rVV10 gives triclinic C₁₂H₁₀As₂Te₂ in P1 (remark: doubtful: it relaxed to a cell whose proportions differ from the given one's by over 8%) a heat of formation of 0.16 eV atom⁻¹.
GGA-PBEsol gives SrNiHgGa2 in P4/mmm a heat of formation of -0.33 eV atom⁻¹.
MACE-MPA-0 (machine-learned potential) predicts that tetragonal MgCdCo₂Te₄ in I4̄m2 has a heat of formation of -0.10 eV atom⁻¹.
r²SCAN gives tetragonal Sr₃Fe₂O₄I₂ in I4/mmm a heat of formation of -2.16 eV atom⁻¹.
WC gives trigonal CsMoSO₆ in P312 (remark: doubtful: it includes the strain energy of another functional's geometry) a heat of formation of -1.50 eV atom⁻¹.
GGA-PBEsol gives monoclinic CuZnS₂O₈ in C2/m a heat of formation of -1.30 eV atom⁻¹.
r2SCAN+rVV10 predicts that trigonal NbTiMoS₆ in P3m1 (remark: doubtful: it includes the strain energy of another functional's geometry) has a heat of formation of -1.23 eV atom⁻¹.
vdW-DF-C09 predicts that hexagonal ZrRhGa in P6̄2m has a heat of formation of -0.84 eV atom⁻¹.
rSCAN gives trigonal Hf₃ZrN₂Te₂ in P3m1 (remark: doubtful: it includes the strain energy of another functional's geometry) a heat of formation of -1.21 eV atom⁻¹.
rSCAN predicts that tetragonal K₂CAs₂ in I4/mmm (remark: doubtful: it includes the strain energy of another functional's geometry) has a heat of formation of 0.02 eV atom⁻¹.
HSE predicts that monoclinic Cu₄SnSiS₆ in Cm (remark: doubtful: it includes the strain energy of another functional's geometry) has a heat of formation of -0.50 eV atom⁻¹.
SCAN gives IrO2 in P42/mnm a heat of formation of -0.94 eV atom⁻¹. As measured, it has a formation enthalpy of -249.4 kJ/mol.